{"formula": "α-cristobalite SiO₂(101) with a single-silanol density of 4.9 nm⁻²", "case": "band of the rock of CH3 bonded to N (mixed with the antisymmetric N-C stretch of CH3 bonded to N; the 2nd highest in wavenumber of 3 such; 8 modes per cell) at the reacting site before the step O-Mo(NMe2)3* → O-MoH(NMe2)2* + MeN=CH2 (earlier: Mo(NMe2)4 binds at O-H and loses NMe2 as HNMe2), 1.6 nm² per periodic cell", "xc": "r2SCAN+rVV10", "remark": "not checked against measurements", "infrared intensity (per cell, field normal to the surface) [km/mol]": 52}